Simulation summary

the reaction N2* → 2 N* on Mo(110) precovered with 16.9 Si per nm², 1.12 nm² cell by r2SCAN+rVV10//rev-vdW-DF2 (remark: the same calculation in rev-vdW-DF2 missed its lab check on clean surfaces' barriers; the barrier may be too high, as the path starts above the reactants' lowest state; a lower path, on which other bonds change too, may exist) -> activation energy (Ea) relative to the adsorbed reactant state 1.43 eV, reverse barrier referenced to the products adsorbed separately 3.19 eV, saddle-point energy with respect to the gaseous reactant 1.30 eV
rock-salt nickel hydride by optB88-vdW//rev-vdW-DF2 (remark: not checked against measurements) -> enthalpy of formation 0.01 eV atom⁻¹; vs experiment: formation enthalpy = -4.4 kJ/mol
slab model of the orthorhombic Pca21 Hf0.5Zr0.5O2 (010) surface (free-standing, 6 cation layers), alternating hafnium and zirconium planes, polar along c, oxygen atoms added in peroxide form, 1 for every 27 Å² of each face by r2SCAN+rVV10 (remark: not checked against measurements) -> mean bond length of peroxide O bound to 2 cations (at the face with the higher vacuum level) 2.22 Å, mean Bader charge of peroxide O bound to 2 cations (at the face with the higher vacuum level) -0.68 e
Co(NO) on Si-terminated CoSi2(111) with 2.7 Co atoms per nm² preadsorbed, 1.12 nm² of surface per periodic cell by optB88-vdW//rev-vdW-DF2 (remark: the same calculation in rev-vdW-DF2 missed its lab check on clean surfaces; the program warned about an electronic state) -> E_f (vs. Co(s), NH3(g), H2O(g), H2(g)) 1.43 eV, adsorption energy difference from the bare surface (positive if weaker) 0.28 eV